DFT results

Formula & Symmetry & Functional & Result \\
\hline
YbAuCd & Pnma & r2SCAN & states at the Fermi level per eV per atom of its element (Yb 5d) 0.54; states at the Fermi level per eV per atom of its element (Yb 4f) 1.02; states at the Fermi level per eV per atom of its element (Au 5d) 0.049; states at the Fermi level per eV per atom of its element (Cd 4d) 0.006 \\
Y$_{8}$BiSb$_{5}$ & #82 & r2SCAN+rVV10 & states at the Fermi level 0.58 per eV per atom \\